First-principles data

perovskite-type RbNbO3 in Amm2, neutral O vacancy (next to 1 Nb), 30-atom cell, from the pure elements
functional: DFT (PBE)
remark: doubtful: it includes the strain energy of another functional's geometry
formation energy E_f: 4.86 eV

Si3Ge in Imm2, neutral Ge interstitial (Ge_i), 32-atom cell, Si-rich
functional: PET-MAD-S 1.6 (machine-learned potential)
formation energy E_f: 3.37 eV

tantalum titanium carbide (Ta3Ti2C5) in C2/m, neutral C vacancy (V_C) (site 3 of 3), 30-atom cell, from the pure elements
functional: optB88-vdW
remark: doubtful: it includes the strain energy of another functional's geometry
formation energy E_f: 1.04 eV

K4AgAuSb2 in C2/m, neutral Au-on-Ag antisite, 32-atom cell, from the pure elements
functional: DFT (PBE)
remark: doubtful
formation energy E_f: -0.41 eV

GeSc2Te4 in I-4m2, neutral Sc vacancy (V_Sc) (site 1 of 2), 35-atom cell, from the pure elements
functional: r2SCAN meta-GGA
formation energy E_f: 4.11 eV

CdPbSSe in R3m, neutral S antisite on the Pb site (S_Pb), 28-atom cell, from the pure elements
functional: AM05
formation energy E_f: 2.33 eV

Al4N3P in Pm, neutral Al vacancy (V_Al) (site 4 of 4), under +1.5% of biaxial strain in the (001) plane (on the ordered crystal's own axes), 32-atom cell, from the pure elements
functional: MS2
remark: doubtful: it includes the strain energy of another functional's geometry
formation energy E_f: 6.54 eV

tantalum niobium nitride (TaNb4N5) in P-6m2, neutral N vacancy (V_N) (site 2 of 3), 40-atom cell, from the pure elements
functional: DFT (PBEsol)
formation energy E_f: 4.78 eV

tungsten molybdenum nitride (WMoN2) in P3m1, neutral N vacancy (V_N) (site 3 of 4), 32-atom cell, from the pure elements
functional: DFT (PBEsol)
formation energy E_f: 1.57 eV

Mg4SnSiO8 in F-43m, neutral Si-on-Mg antisite, 28-atom cell, from the pure elements
functional: revTPSS
remark: doubtful: it includes the strain energy of another functional's geometry
formation energy E_f: 3.95 eV

SnSiO4 in Cmmm, neutral O vacancy (3-fold site), 24-atom cell, from the pure elements
functional: DFT (PBEsol)
formation energy E_f: 3.86 eV

Mg6S5Se in P3m1, neutral Mg interstitial, 36-atom cell, from the pure elements
functional: DFT (PBEsol)
formation energy E_f: 2.61 eV

Pt2Sn3 in P63/mmc, neutral H interstitial, 30-atom cell, Pt-rich
functional: DFT (PBEsol)
formation energy E_f: 0.80 eV

Sn2PtSSe5 in P3m1, neutral S antisite on the Sn site (S_Sn) (site 2 of 2), 36-atom cell, from the pure elements
functional: r2SCAN meta-GGA
remark: doubtful: it includes the strain energy of another functional's geometry
formation energy E_f: 2.63 eV

SnHfNb2S8 in P3m1, neutral S vacancy (site 8 of 8), 48-atom cell, from the pure elements
functional: SevenNet-0 (machine-learned potential)
remark: doubtful: it includes the strain energy of another functional's geometry
formation energy E_f: 0.93 eV

1T-TiSe2, neutral Se vacancy (V_Se), 27-atom cell, Se-rich
functional: PBE+D3(BJ)
formation energy E_f: 2.40 eV

NbWS2Se2 in P-6m2, neutral W vacancy (V_W), 24-atom cell, from the pure elements
functional: PBE+D3(BJ)
formation energy E_f: 6.07 eV

B3N2P in Cm, neutral B-on-P antisite (site 2 of 2), 36-atom cell, from the pure elements
functional: r2SCAN meta-GGA
remark: doubtful: it includes the strain energy of another functional's geometry
formation energy E_f: 0.12 eV

cubic ZnS, neutral O in an interstitial position (O_i), 32-atom cell, from the pure elements
functional: DFT-LDA
formation energy E_f: -0.03 eV

yttrium platinum silicide (YPt2Si2) in P4/nmm, neutral Pt antisite on the Y site (Pt_Y), 30-atom cell, from the pure elements
functional: PET-OMat-S (machine-learned potential)
formation energy E_f: 3.67 eV

Ge5C in P-62m, neutral C antisite on the Ge site (C_Ge) (next to 1 C), 36-atom cell, C-rich
functional: DFT (PBE)
formation energy E_f: 2.84 eV

Ca3Ag3P2As in P3, neutral Ag interstitial, 27-atom cell, from the pure elements
functional: PET-MAD-S 1.6 (machine-learned potential)
formation energy E_f: 2.95 eV

lead zinc oxide (PbZnO2) in P4/nmm, neutral Zn vacancy (V_Zn), 32-atom cell, from the pure elements
functional: TPSS
remark: doubtful: it includes the strain energy of another functional's geometry
formation energy E_f: 2.91 eV

scandium indium aluminum oxide (ScInAl2O6) in R3, neutral Sc vacancy (V_Sc), 40-atom cell, from the pure elements
functional: DFT-LDA
remark: doubtful: it includes the strain energy of another functional's geometry
formation energy E_f: 13.70 eV